Simulation summary

PBEsol+DMFT gives FeTa (110) in No. 221 (8.6 Å thick) a largest lasting moment of a d shell in the paramagnet of 0.586 μB, a largest instantaneous moment of a d shell of 1.796 μB and a mass enhancement of the quasiparticles of 1.540. HSE06 predicts that Ag2Zn2AlGaSe6 in P1 has a volume of 24 Å³/atom. r2SCAN predicts that ordered Y₂Hf₀.₅Ti₀.₅IrSi₂ in No. 121 has a spin polarisation near the Fermi level of 4.96 %. HSE06 predicts that CuAg₃ (112̄0) in No. 187 (4.2 Å thick) has a calculated band gap of 0.0 eV. r2SCAN gives the (101) surface of La2Sc4Ge3O2 in I4/mmm (4.2 Å film) a density of states within about 0.2 eV of the Fermi level of 0.799 states/eV per atom. r2SCAN predicts that AlNbHf₂ in No. 63 has a volume of 19 Å³/atom. r2SCAN predicts that Tl_{Hg} (site 1 of 2) in ordered Cd₀.₆₂₅Hg₀.₃₇₅Te in No. 42 (1 of 6 replaced) has a lattice constant a of 9.380 Å, a lattice constant b of 18.62 Å, a lattice constant c of 13.13 Å, a mean distance from the doped site to its 4 nearest neighbours of 3.032 Å and a change in volume per atom of 1.274 %. HSE03 predicts that Si₂C (110) in No. 141 (8.0 Å thick) (remark: doubtful: it includes the strain energy of another functional's geometry) has a surface energy of 2.1 J/m2. LDA gives ZnBe₂Te₃ (010) in No. 9 (18.3 Å thick) a calculated smallest direct gap of 2.270 eV. r2SCAN gives a (11-20) film of KZnP (about 10 Å thick (on the ordered crystal's own axes), with Rb for the outermost K) an electron affinity of 2.0 eV. PBEsol predicts that NbRhO₄ (001) in No. 13 (10.2 Å thick) has an electron affinity of 5.7 eV. PBEsol gives Hf₆NO (101̄0) in No. 148 (8.0 Å thick) a density of states within about 0.2 eV of the Fermi level of 0.745 states/eV per atom. PBEsol gives MoW₈Nb₂ in No. 12 a volume of 16 Å³/atom. N12 gives neutral Nᵢ in In₄Cu in No. 12 (cell size N_atoms = 30) a density of states within about 0.4 eV of the Fermi level of 0.392 states/eV per atom. EAM (force field) gives Pd₂ZrMg (110) in No. 225 (9.2 Å thick) a surface energy of 1.4 J/m2. PBEsol gives Fe substituting for Pt (next to 3 S and 3 Se) in a sheet of VPt3S4Se4 (1 in 9) (remark: doubtful: the cell isn't fully relaxed) a net spin moment of the cell of 2.603 μB and a largest spin moment on one atom of 0.977 μB.